Formula	Space group	Case	Theory	Remark	Result
H-passivated Si(110)	-	reaction Ga(CH3)3(g) + H* → Ga(CH3)2* + CH4(g) (exchange with a surface group; the two bonds swap partners) at a surface Si atom, 1.25 nm² surface cell	HSE06-D3(BJ)//r²SCAN+rVV10 with a ωB97M-V cluster correction	not checked against measurements	energy of adsorption of the unreacted species (exothermic taken as negative) -0.46 eV; overall reaction energy ΔE (isolated reactants → isolated products) -0.82 eV; energy of the adsorbed products relative to the separated reactants, prior to desorption -0.95 eV; desorption energy E_des of the gaseous product 0.13 eV
MeCHO adsorbed on Si0.5Ge0.5(100)-(2×1), with one H on each dimer atom	-	coverage 0.82 per nm², reacted: C2H5O (with H from the surface, on Si)	rev-vdW-DF2//r²SCAN+rVV10	not checked against measurements; one random arrangement of the alloy; other products may be lower	reactive adsorption energy from the gas (negative if exothermic) -1.71 eV
PhEt adsorbed on Ru(0001)	-	PhEt: ethylbenzene	r²SCAN+rVV10//rev-vdW-DF2	the same calculation in rev-vdW-DF2 missed its lab check	adsorbate binding energy (negative = attractive) -3.04 eV; reaction energy of formation from gaseous CH4 and gaseous H2 5.53 eV
SiH2OC(CH3)(CHC(CH3)(O)) adsorbed on Ni/Si-terminated NiSi(010) (axes b < a < c)	-	-	RPBE//rev-vdW-DF2	the same calculation in rev-vdW-DF2 missed its lab check; some starts fell apart, so it may be short-lived	formation energy (gas-phase reference states: CH4, H2O, SiH4, H2) 4.83 eV
the gas-phase abstraction Nb((CH3)3CN)(N(CH3)2)3 + H → Nb((CH3)3CN)(CH3NCH2)(N(CH3)2)2 + H2	-	-	transition-state theory with Eckart tunneling on ωB97M-V//ωB97X-D3(BJ)	not checked against measurements	log10 of the bimolecular rate constant in cm³/(molecule·s) at 100 °C (high-pressure limit) -12.4; log10 of the bimolecular rate constant in cm³/(molecule·s) at 200 °C (high-pressure limit) -11.9; log10 of the bimolecular rate constant in cm³/(molecule·s) at 300 °C (high-pressure limit) -11.6; log10 of the bimolecular rate constant in cm³/(molecule·s) at 400 °C (high-pressure limit) -11.4
GaAs (space group F-43m) doped with 6.9×10²⁰ cm⁻³ Mg occupying 3.12% of the Ga sublattice	-	periodic dopants in charge state q = 0, undoped lattice parameters from r2SCAN, w/o SOC	r2SCAN	not checked against measurements	ΔE_VBM (doped minus undoped, host cores aligned) 0.053 eV; remaining spectral weight at the top of the valence band 98 %; proportion of the VBM wavefunction residing on Mg 0.4 %; dopant-induced CB edge shift (host-core reference) 0.072 eV; Bloch character retained by the conduction band edge 92 %; Mg character of the CBM 0.1 %
SnO2 (P42/mnm) with Zr on 2.08% of the Sn sites (5.7×10²⁰ cm⁻³)	-	periodic array of neutral dopants, at the undoped r2SCAN lattice, no spin-orbit coupling	r2SCAN	not checked against measurements	average energy above the valence band maximum of the Zr d level in the conduction band 4.45 eV; E_min − E_VBM for the Zr d level in the conduction band 4.29 eV; energy above the valence band edge of the top of the Zr d level in the conduction band 4.58 eV; filling fraction of the Zr d band within the conduction band 0.0 %; percentage zirconium character of the resonant Zr d level in the conduction band 47 %
van der Waals stack of 5 MoS2 monolayers arranged as AbA BaB AbA BaB AbA	-	sites labeled bottom to top, uppercase for anions and lowercase for cations	HSE06 on r²SCAN+rVV10 geometries	not checked against measurements	VBM at Γ relative to the vacuum level above -5.774 eV; VBM weight on layer 1 from the bottom 6 %; VBM weight on layer 2 from the bottom 26 %; VBM weight on layer 3 from the bottom 38 %; VBM weight on layer 4 from the bottom 26 %; VBM weight on layer 5 from the bottom 6 %
amorphous Si3N4 with 4.3 NH2 and 4.3 NH per nm², carrying the product of Mo(C6H6)2 → Mo(C6H6)* + C6H6	-	reaction Mo(C6H6)* + H2 → MoH(C6H6·H)*, 1.16 nm² supercell, gas pressure 10 Pa	transition-state theory on rev-vdW-DF2//r²SCAN+rVV10	not checked against measurements; a lower path may exist; includes a rearrangement of the surface; its edge-sharing tetrahedra may be unusually reactive; one patch of a glass that a learned potential made; the adsorbed molecule has a nearly broken bond; the precursor's own reaction is doubtful; the slab has a lower form; with estimated vibrations	Arrhenius parameter Ea for the rate constant from the adsorbed state at 250 °C 0.89 eV; log10 of the rate constant from the adsorbed state in s⁻¹ at 250 °C 4.1; log10 of the site-normalised forward rate (s⁻¹) at 250 °C, reverse step neglected -6.0
an adlayer of OH on Mo(321)	-	1.11 nm² cell	optB88-vdW//rev-vdW-DF2	-	mean formation energy per adsorbate at 0.9 per nm², against H2O(g) and H2(g) -1.86 eV; mean formation energy per adsorbate at 3.6 per nm², against H2O(g) and H2(g) -1.85 eV; mean formation energy per adsorbate at 5.4 per nm², against H2O(g) and H2(g) -1.79 eV; mean formation energy per adsorbate at 7.2 per nm², against H2O(g) and H2(g) -1.68 eV; mean formation energy per adsorbate at 9.0 per nm², against H2O(g) and H2(g) -1.59 eV; mean formation energy per adsorbate at 10.8 per nm², against H2O(g) and H2(g) -1.50 eV
gas-phase reaction LaCl2(NCO) → LaCl2 + NCO	-	-	a collision-limit estimate on ωB97M(2)//PBE0-D3(BJ)	not checked against measurements	log10 of the upper limit to the high-pressure-limit rate constant (s⁻¹) at 200 °C -38.6; log10 of the upper limit to the high-pressure-limit rate constant (s⁻¹) at 300 °C -28.8; log10 of the upper limit to the high-pressure-limit rate constant (s⁻¹) at 400 °C -21.8
isolated system of one neutral selenium atom and one neutral rhodium atom	-	head-on approach along the lowest potential curve found, at the stated c.m. energy	scalar-relativistic PBE0	not checked against measurements	apsis of the collision at 1 eV 1.737 Å; apsis of the collision at 3 eV 1.674 Å; apsis of the collision at 10 eV 1.536 Å; apsis of the collision at 30 eV 1.349 Å; apsis of the collision at 100 eV 1.110 Å; apsis of the collision at 300 eV 0.883 Å
O vacancy in the vicinity of the a-InGaZnO4/a-SiO2 interface (model no. 2)	-	depth in a-InGaZnO4 = 1.2 Å, relative to interface 1	r2SCAN	one site in one model; a metastable level in HSE06; the glass itself may hold the carrier; the same calculation in HSE06 missed its lab check	+1/0 trap level above the valence band edge of amorphous InGaZnO4 1.29 eV
alpha-aluminum oxide	R-3c, rhombohedral	Ge incorporated on the Al sublattice next to an O vacancy, charge state -1	r2SCAN	such values missed their lab check, which had only other elements	initial-state Al 2p BE shift vs. pristine bulk (one atom at 2.3 Å from the defect center, lower-valued of 2 distinct environments there) -0.50 eV; Al 2p BE shift vs. defect-free bulk in the initial-state approximation (single atom 2.3 Å from the defect centre, higher-valued of 2 environments at this distance) -0.33 eV; initial-state Al 2p core-level binding energy shift relative to the pristine crystal for an atom 2.5 Å from the defect center -0.47 eV; initial-state Al 2p core-level binding energy shift relative to the pristine crystal for an atom 3.3 Å from the defect center -0.62 eV
Ge on In's site beside a vacancy of Se in free-standing monolayer InSe	-	-	r²SCAN+rVV10 + SOC	such values missed their lab check	charge-state transition level (0/-1) referenced to the VBM 1.39 eV; charge-state transition level (0/-1) under the CBM 0.65 eV; (0/-1) transition level referenced to vacuum -4.85 eV
the aqueous reaction Cl2 + In(OH)2(PH2)(H2O) → PH2Cl + InCl(OH)2(H2O)	-	undissociated molecules at 1 mol/L in pure water, no explicit solvent	ωB97M-V/C-PCM//B3LYP-D4	checked against only a few measurements	reaction free energy at 25 °C -250.0 kJ mol⁻¹